First-principles data

| Formula | Space group | Functional | Remark | Average Ga-site bond length (4 nearest neighbors) [Å] |
|---|---|---|---|---|
| Zr₂GaSi₂ | C2/c | r²SCAN | - | 2.565 |
| ScGaN₂ | Pmc2₁ | PBEsol | doubtful | 1.968 |